DFT results

| compound | symmetry | case | functional | bulk modulus B [GPa] |
|---|---|---|---|---|
| Cs2Zn2BiP | P-6m2 | - | DFT (PBEsol) | 28 |
| Cu7Sn | Fm-3m | - | DFT (r2SCAN) | 143 |
| ZrSn2S3Se3 | Cm | - | MACE-MPA-0+D3(BJ) (machine-learned potential) | 34 |
| Au2ZnSiSe2Te2 | C2 | - | DFT (PBEsol) | 40 |
| Ta2WCo5 intermetallic | Pmmm | - | SevenNet-0 (machine-learned potential) | 221 |
| Ag2TiWO6 (silver titanium tungsten oxide) | R3 | - | CHGNet 0.3.0+D3(BJ) (machine-learned potential) | 87 |
| SrMg2Sb2O8 | P-3 | - | DFT (r2SCAN) | 71 |
| Y2Ga2Sn2N (yttrium gallium tin nitride) | I4/mmm | - | PET-MAD-S 1.6 (machine-learned potential) | 61 |
| NbIr2Al5 intermetallic | I4/mmm | constrained to the NbNi2Al5 lattice | hybrid DFT (HSE06) | 229 |
| Sr2AsI | R-3m | - | PET-OMat-S (machine-learned potential) | 25 |
| CsCaP (cesium calcium phosphide) | P4/nmm | - | hybrid DFT (HSE06) | 23 |
| Pb2ZrO2Se2 | I4/mmm | - | DFT (PBEsol) | 90 |